HfO₂(001) (monoclinic, clean surface), surface O atom (bonded to 2 Hf, and to Si of the adsorbate; level with the adsorbate-free surface's top heavy atom) beside reacted SiH3(NiPr2) (split into C6H16NSi (on Hf and O) and H (on Hf)), at a coverage of 0.95/nm² by r²SCAN+rVV10 (remark: the surface is metastable, as it has a lower form; other products may be lower) -> distance from O to its nearest bonded Hf neighbour 2.09 Å, longest O-Hf bond distance 2.27 Å, substrate–adsorbate bond distance d(O–Si) 1.65 Å